Calculated properties

Crystal; Space group; Case; Theory; Remark; Result
wurtzite gallium nitride; -; defect pair of indium at the gallium position and a gallium self-interstitial, lowest-energy configuration for each charge state; HSE06 hybrid DFT; not checked against measurements; "transition level above valence band (+3/+1) 2.06 eV; pressure coefficient of the transition level's height above the valence band (+3/+1) 14 meV/GPa; pressure coefficient of the transition level's depth below the conduction band (+3/+1) 24 meV/GPa"
the reaction Al(CH3CH(CH2)CH3)3* + ZrCpCl3* → Al(CH3CH(CH2)CH3)3Cl* + ZrCpCl2* on Al-terminated D023-ZrAl3(110); -; -; harmonic transition-state theory on optB88-vdW//rev-vdW-DF2; "the same calculation in rev-vdW-DF2 missed its lab check on barriers; only an estimate, as no saddle converged; a reactant or product has no intact minimum"; log10 of the backward rate constant in s⁻¹ (300 °C, per site at unit coverages) 5.9
unsupported ultrathin film of rutile-phase TiO₂ (P42/mnm) consisting of 6 cation planes parallel to (110); -; bare 2×1 supercell of 38 Å² with 1 La substituting for Ti and 1 interstitial H, dopants at mid-film; one-shot HSE06 on r2SCAN+rVV10 orbitals and geometries; "not checked against measurements; one-shot gaps come out too wide in this compound; the k-mesh can miss a band edge"; "electron affinity (face with the higher vacuum level) 5.83 eV; electron affinity (face with the lower vacuum level) 4.04 eV; computed band gap (counting any surface states) 2.64 eV"
the gas-phase dissociation Hf(OMe)4(py)⁻ → Hf(OMe)3(py)⁻ (rearranged) + OCH3; -; py: pyridine; ωB97M-V//ωB97X-D3(BJ); not checked against measurements; dissociation energy at 0 K 3.95 eV
a single Rh adatom on bare monoclinic HfO2(-111); -; -; r2SCAN+rVV10; "this method missed its lab check on barriers; the adatom is metastable, as it's lower once it enters or rearranges the surface; it may sink or react before it hops"; "hopping diffusion barrier in the easiest direction 0.667 eV; hopping diffusion barrier in the second easiest direction 0.846 eV"
zinc-blende ZnS; F-43m; vacancy of S next to interstitial H, charge -1, C2v symmetry, local vibrational mode: the 2nd highest of 3, a bend or wag of H across its bonds to Zn and Zn; r2SCAN meta-GGA; the cell may be too small; "harmonic wavenumber 667 cm-1; harmonic wavenumber (64-site cell, one k-point) 659 cm-1; harmonic wavenumber (D in place of the defect's H) 478 cm-1"
silanol-terminated alpha-quartz SiO₂(0001) (9.7 OH nm⁻², all geminal); -; ordered monolayer of the aminosilane C15H36N2Si (O-H* + R-SiMe2(NMe2) → O-SiMe2R* + HNMe2, R = 11-aminoundecyl), surface density 3.25 molecules per nm², 2 in each cell; rev-vdW-DF2; "this kind of calculation missed its lab check; such tilts were far too large"; mean tilt of the tails from the surface normal 53.5 degrees
rhodium silicide (RhSi); Pnma; dissolved Sn, element-rich limits at μ_i = μ_i(pure element) or where a vacancy formation energy reaches zero, other compounds neglected; PBEsol on r2SCAN geometries; not checked against measurements; "equilibrium activation energy of diffusion as an interstitial, from its most stable site (Rh-rich) 6.17 eV; equilibrium activation energy of diffusion as an interstitial, from its most stable site (Si-rich) 4.40 eV"
reaction in which HCl cleaves the Ge–N bond of GeF₃-NHGe(OH)₃, a model fragment of an oxidised germanium nitride surface, in an aqueous medium; -; reactants plus 3 explicit H2O, preformed etchant complex conc. 1 M, associative mechanism; ωB97M-V/C-PCM//B3LYP-D4; "this method missed its lab check; no saddle was found, so a constrained structure stands in for it"; Gibbs energy of the fifth transition state relative to the separated reactants (Ge-N breaks, 25 °C) -17.2 kJ/mol
carbon (C); Fd3̄m; defect pair of beryllium at a substitutional site and oxygen at a substitutional site, lowest-energy configuration for each charge state; r2SCAN meta-GGA; -; "transition level above valence band (0/-1) 1.71 eV; pressure coefficient of the transition level's height above the valence band (0/-1) 9 meV/GPa; pressure coefficient of the transition level's depth below the conduction band (0/-1) -3 meV/GPa"
the aqueous oxidation of the Si-H bond of Si(GeH3)(SiH3)2-H (a cluster model of SiGe) by peracetic acid; -; 3 further explicit waters, etchant at 1 mol/L, one-step oxidation; ωB97M-V/SMD//B3LYP-D4; this method missed its lab check; electronic energy of the transition state relative to the separated reactants (Si-O forms, H-O forms, Si-H breaks, O-O breaks and H transfer) 89.9 kJ/mol
pristine NiAl(110); -; ordered monolayer of the carboxylic acid C12H25NO2 (R-COOH → RCOO* + ½ H2, R = 11-aminoundecyl), surface density 4.33 molecules per nm², 1 in each cell; BEEF-vdW on rev-vdW-DF2 geometries; not checked against measurements; "reaction energy per molecule (from the uncoated surface and the gas, negative if favourable) -2.17 eV; work function of the uncoated surface 4.90 eV"
Si-Si bond oxidation of SiF₃-SiF₃ (silicon cluster model) by H₂O₂ in aqueous solution; -; multistep oxidation in 1 M etchant with 3 extra explicit solvent waters; r2SCAN-D4/SMD//B3LYP-D4; this method missed its lab check; "Gibbs energy barrier at 25 °C (largest rise from the reactants or any minimum reached first) 19.3 kJ/mol; log10 of the Eyring rate per bond in s⁻¹ (25 °C, 1 mol/L of etchant) 9.4"
zinc-blende SiGe; -; palladium at the silicon position, an ordered alloy, charge +2, atom: Si with 4 Ge at 2.39 to 2.42 Å, 3.9 Å from the defect; r2SCAN ΔSCF; "such values missed their lab check; one k-point can split like atoms by about 0.3 eV; the frozen core may make Si's shifts 10 to 20% too large"; initial-state part of the Si 2p shift (relative to the perfect crystal) 0.45 eV
InGaZnO₄ (amorphous, quench rate = 3 K/ps); -; "Zn atom (neighbours O at 1.99, 2.00 and 2.13 Å; H at 1.65 Å; nearest metal Zn at 2.64 Å; 1.65 Å from the defect) at an O vacancy holding one H (charge -1; as H on metal; the missing O was bonded to 2 Ga and 2 Zn; nearest metals Ga at 1.6 Å, Zn at 1.7 Å, Zn at 2.0 Å, Ga at 2.5 Å and Zn at 3.4 Å)"; r2SCAN ΔSCF; "not checked against measurements; a learned potential made the glass; it may ionize in a larger cell; metals trap two of the electrons, and in HSE06 such forms are almost never as stable as charge +1; without the cell's charged background, about 0.2 eV higher per unit of positive charge"; core-level Zn 2p binding-energy shift (relative to its element's mean in the defect-free film) -0.19 eV
W-site Ga in amorphous Ta₄₀W₃₅Si₂₅; -; averaged over sites; PBEsol on r2SCAN geometries; "not checked against measurements; a learned potential made the glass; only 2 sites gave a value"; substitution energy (against bulk Ga and bulk W) 0.05 eV